Computed values

| Compound | Space group | Case | Functional | Remark | Result |
|---|---|---|---|---|---|
| ordered GeSe₀.₅Te₀.₅ | - | two-dimensional crystal, -1.5% uniaxial strain along a shortest lattice vector | HSE | doubtful | conduction band minimum below the vacuum level 3.33 eV |
| wurtzite indium antimonide | #186 | at 1 GPa | LDA (VWN) | doubtful: it includes the strain energy of another functional's geometry | enthalpy difference with respect to the B1 phase -27.37 meV atom⁻¹ |
| ScAuGa | #187 | - | PET-MAD-S 1.6 (machine-learned potential) | - | bulk modulus B 97 GPa |
| Sn₄CGe₃ | #156 | - | LDA | doubtful | DOS within ~0.2 eV of EF 0.251 states/eV per atom |
| BaSrTiSe₄ | #11 | - | GGA-PBEsol | - | harmonic average of the effective mass of holes over crystal directions 0.809 m₀ |
| La₂Rh₄Si₄ON | #123 | - | MACE-MPA-0 (machine-learned potential) | - | atomic volume 16.1 A^3/atom |
| FeRh₄In₅ | #123 | - | GGA-PBEsol | - | enthalpy of formation -0.28 eV/atom |
| C₂₁H₁₂OSe₂ | #13 | - | rVV10 | doubtful: the cells may differ in a second way, such as a distortion that only some of them made, so their differences needn't come from the stated change | computed smallest direct gap 0.842 eV |